{"compound": "a regular Si-O bond near the interface of amorphous SiO2 on β-Ga2O3(-201)", "system": "1.7 Å into the amorphous SiO2 from interface 1, total charge 0, reaction: Si-O + HF → Si-F + H-O", "method": "RPBE", "remark": "one path at one site in one model; the bonds that change differ from those named; an end point may not be fully relaxed; the top is that of the reactants' approach, before the bond breaks; not checked against measurements", "energy at the top of the minimum-energy path relative to the unreacted neutral site and isolated HF [eV]": 1.41}
{"compound": "normal Hf-O bond in the near-interface region of HfO2 on Ge(001)", "system": "1.8 Å into the amorphous HfO2 from interface 1, the upper (001) face of Ge against HfO2, total charge 0, reaction: among the atoms of Hf-O + HF, a step that breaks O-Hf, O-Hf, O-Hf, O-Hf, Hf-O and O-H and forms O-Hf and O-H", "method": "HISS", "remark": "one path at one site in one model; a more direct path may be much lower; not checked against measurements", "energy at the top of the minimum-energy path relative to the unreacted neutral site and isolated HF [eV]": 0.31}